First-principles data

| formula | space group | system | theory | result |
|---|---|---|---|---|
| YScInN3 (100) | #129 | film thickness 9.9 Å | r2SCAN+rVV10 | surface energy 2.35 J/m² |
| TaPt4 (001) | #87 | film thickness 11.7 Å | r2SCAN | work function 5.07 eV |